{"compound": "rhombohedral Nb2ZrScN4", "space_group": "R-3m, no. 166", "method": "r2SCAN meta-GGA", "density [g/cm3]": 7.05, "energy above the convex hull of competing phases [meV per atom]": 124, "cohesive energy of the solid [eV atom⁻¹]": 6.85, "DOS at the Fermi level [per eV per atom]": 0.33}
{"compound": "rhombohedral Ra2N", "space_group": "R-3m, no. 166", "method": "optB86b-vdW", "magnetic moment [μB per atom]": 0.0}
{"compound": "kappa-Ga2O3", "space_group": "Pna21, no. 33", "method": "r2SCAN meta-GGA", "max. k_t² [%]": 2.0, "maximum longitudinal piezoelectric coefficient d33 [pC/N]": 7.1, "highest longitudinal piezoelectric stress constant [C/m2]": 0.95, "largest transverse piezoelectric stress coefficient e31,f of a film clamped in plane [C/m2]": 0.85, "maximum piezoelectric voltage constant g33 [mV m/N]": 42.5, "largest ratio of the squared effective piezoelectric coefficient e31,f to the absolute permittivity [GPa]": 4.5}
{"compound": "rhombohedral ZnSiF6", "space_group": "R-3, no. 148", "system": "temperature: 300", "method": "HSE06 hybrid DFT", "HSE06 κph(300 K) along the crystallographic c axis from the Peierls–Boltzmann equation [W m-1 K-1]": 3.98}
{"compound": "monoclinic Dy5AsSe5", "space_group": "C2/m, no. 12", "method": "r2SCAN+rVV10", "atomic volume [Å3/atom]": 25}
{"compound": "rhombohedral NaN3", "space_group": "R-3m, no. 166", "method": "r2SCAN, at 300 K with vibrations", "vibrationally corrected r²SCAN volume at 300 K [Å3/atom]": 14.90}
{"compound": "AlSbO4", "space_group": "P2/c", "method": "r2SCAN meta-GGA", "fraction of the positive contribution to thermal expansion canceled by modes with negative Grüneisen parameters at 300 K (r2SCAN) [%]": 0.00, "αV/3 at 300 K (r2SCAN, full QHA) [×10⁻⁶ K⁻¹]": 4.9}
{"compound": "tetragonal Ga13O2N11", "space_group": "I-4m2, no. 119", "system": "(001) surface plane", "method": "GGA-PBEsol", "surface energy γ [J m⁻²]": 0.7}
{"compound": "cubic AlW3", "space_group": "Pm-3n, no. 223", "method": "r2SCAN, from the Fermi surface", "average Drude plasma frequency [eV]": 4.64}
{"compound": "orthorhombic ordered KGa0.5Al0.5O2", "space_group": "Pbca, no. 61", "method": "r2SCAN meta-GGA", "ΔEf [eV atom⁻¹]": -2.4}
{"compound": "RhGa6", "space_group": "C2/c", "method": "r2SCAN meta-GGA", "atomic volume [Å3/atom]": 17}
{"compound": "LuZrCdTl5", "space_group": "Pmmm", "system": "(010) surface", "method": "r2SCAN meta-GGA", "work function [eV]": 3.6}